{"formula": "Co4 Fe3 S1", "sg": "Im-3m", "xc": "PBE", "E_f [eV atom⁻¹]": 0.1}
{"formula": "Ca1 Co1 O2", "sg": "P21/m", "xc": "r2SCAN", "density [g/cm³]": 4.62, "cohesive energy [eV atom⁻¹]": 5.20}
{"formula": "K1 Mn1 Sb1", "sg": "P4/nmm", "xc": "PBE", "density [g/cm³]": 4.08, "energy above the lowest-energy combination of other phases [meV per atom]": 58, "cohesive energy [eV atom⁻¹]": 2.73}
{"formula": "Mg2CoNi3", "sg": "P63/mmc", "xc": "r2SCAN", "largest atom-resolved magnetic moment [μ_B]": 1.82, "μ_0M_s [T]": 0.39, "magnitude of the spin polarisation P at the Fermi energy [%]": 39, "energy gain of the FM state over the most stable alternative spin configuration [meV per magnetic atom]": 29}